First-principles data

Within r²SCAN, LaFe$_2$As$_2$ in I4/mmm, #139 is found to have a nearest neighbours (Fe–As) of 2.42 Å and a nearest neighbours (La–As) of 3.23 Å.
Within r²SCAN+rVV10, SrTeS2 in C2/c is found to have a nearest neighbours (Te–S) of 2.43 Å and a nearest neighbours (Sr–S) of 2.96 Å.